C14 Laves phase TiFe2 [P63/mmc, #194] ((11-20) in-plane biaxial strain of -2%) was studied in EAM (force field), where its strain-induced change in total energy equals 10.71 meV atom⁻¹ and its average in-plane stress (tensile positive) equals -6.516 GPa.
Within MACE-MPA-0 (machine-learned potential), tetragonal La2RuCuSb4 [P-4m2, #115] ((100) in-plane biaxial strain of -1%) is found to have a strain-induced change in total energy of 1.455 meV atom⁻¹ and an average in-plane stress (tensile positive) of -0.930 GPa.
Within DFT (PBEsol), rhombohedral InAlAsSb [R3m, #160] (+2.25% shear, axes [0001] and [11-20]) is found to have a strain-induced change in total energy of 1.048 meV atom⁻¹ and a shear stress of 0.526 GPa.
Within DFT (LDA), tetragonal InAlSb2 [P-4m2, #115] ((001) in-plane biaxial strain of -2.25%) is found to have a strain-induced change in total energy of 7.465 meV atom⁻¹ and an average in-plane stress (tensile positive) of -1.743 GPa.
Within DFT (r2SCAN), monoclinic ZrTi3O8 [P2/m, #10] ((010) in-plane biaxial strain of -1%) is found to have a strain-induced change in total energy of 2.622 meV atom⁻¹ and an average in-plane stress (tensile positive) of -3.871 GPa.
orthorhombic Sr2CaTi3O9 [Cmmm, #65] (ε_[010] = +1%, uniaxial) was studied in rigid-ion Morse (force field), where its strain-induced change in total energy equals 0.925 meV atom⁻¹ and its applied uniaxial stress (σ > 0 for tension) equals 2.513 GPa.
Hf2PdH2 [I4/mmm] (+3% biaxial strain in the (001) plane, other dimensions held) was studied in SevenNet-l3i5 (machine-learned potential), where its strain-induced change in total energy equals 19.94 meV atom⁻¹ and its average in-plane stress (tensile positive) equals 8.013 GPa.
tetragonal RuNiAl3 [I4mm, #107] ((110) in-plane biaxial strain of -2%) was studied in SevenNet-l3i5 (machine-learned potential), where its strain-induced change in total energy equals 8.088 meV atom⁻¹ and its average in-plane stress (tensile positive) equals -5.025 GPa.
Within GFN1-xTB (tight binding), trigonal SnGeSi [P-3m1, #164] (ε_[11-20] = -2.25%, uniaxial) is found to have a strain-induced change in total energy of 3.208 meV atom⁻¹ and an applied uniaxial stress (σ > 0 for tension) of -1.713 GPa.
Within DFT (PBEsol), 21R-SiC (ε_[0001] = -1%, uniaxial) is found to have a strain-induced change in total energy of 1.771 meV atom⁻¹ and an applied uniaxial stress (σ > 0 for tension) of -5.439 GPa.
cubic Li2CuSb [F-43m, #216] ((001) in-plane biaxial strain of +1%) was studied in revPBE, where its strain-induced change in total energy equals 0.555 meV atom⁻¹ and its average in-plane stress (tensile positive) equals 0.581 GPa.
monoclinic ZrPtS4 [P2/m, #10] (ε_[010] = +2.4%, uniaxial) was studied in MACE-MPA-0+D3(BJ) (machine-learned potential), where its strain-induced change in total energy equals 5.050 meV atom⁻¹ and its applied uniaxial stress (σ > 0 for tension) equals 3.357 GPa.
Within DFT (PBEsol), trigonal InGaAlSb3 [P3m1, #156] (ε_[11-20] = +3.6%, uniaxial) is found to have a strain-induced change in total energy of 7.258 meV atom⁻¹ and an applied uniaxial stress (σ > 0 for tension) of 2.182 GPa.
Within GFN1-xTB (tight binding), a two-dimensional structure of WMoS4 (+2% equibiaxial in-plane strain) is found to have a strain-induced change in total energy of 8.973 meV atom⁻¹ and an average in-plane stress (tensile positive) of 2.279 N/m.
monoclinic Ga2Al2N3P [Cm, #8] (+3.6% strain along the [010] axis, no transverse cell relaxation) was studied in MACE-MPA-0 (machine-learned potential), where its strain-induced change in total energy equals 10.34 meV atom⁻¹ and its applied uniaxial stress (σ > 0 for tension) equals 6.690 GPa.
TaVCN [Pmm2] (-0.75% uniaxial strain along [100]) was studied in MACE-MPA-0 (machine-learned potential), where its strain-induced change in total energy equals 0.968 meV atom⁻¹ and its applied uniaxial stress (σ > 0 for tension) equals -4.086 GPa.